{"formula": "gaseous GeClBr", "case": "name: bromochlorogermylene", "xc": "B2GP-PLYP-D3(BJ)//ωB97X-D3(BJ)", "remark": "not checked against measurements", "adiabatic IE [eV]": 9.81, "electron affinity at the fixed neutral geometry [eV]": 1.24, "adiabatic electron affinity EA_ad [eV]": 1.51, "vertical detachment energy (VDE) of the anion [eV]": 1.69}
{"formula": "gaseous TiFCl", "case": "name: chlorofluorotitanium", "xc": "r²SCAN-D4//ωB97X-D3(BJ)", "remark": "not checked against measurements; an electronic state is unsure", "adiabatic IE [eV]": 7.88}
{"formula": "GaN(0001) with 0.75 ML OH and 0.25 ML H₂O on the top-layer Ga atoms", "case": "band of the torsion of OH bonded to Ga (mixed with the Ga-O stretch of OH2 bonded to Ga; the 3rd highest in wavenumber of 4 such; 2 modes per cell), 1.0 nm² cell", "xc": "PBEsol", "remark": "not checked against measurements; the slab has an unscreened polarization field; rough, from few k-points", "in-plane infrared intensity Ix + Iy per cell [km/mol]": 140}
{"formula": "gaseous SnCl4(NCMe)", "case": "name: (acetonitrile)tetrachlorotin", "xc": "ωB97X-D3(BJ)", "smallest tin–chlorine internuclear separation (central atom to ligand) [Å]": 2.291, "max. central atom-ligand distance d(Sn-Cl) [Å]": 2.312, "internuclear separation R(Sn–N) [Å]": 2.547, "smallest angle between two Sn–Cl bonds at the same Sn atom [deg]": 100, "largest chlorine–tin–chlorine bond angle [deg]": 117, "minimum Cl-Sn-N angle [deg]": 79}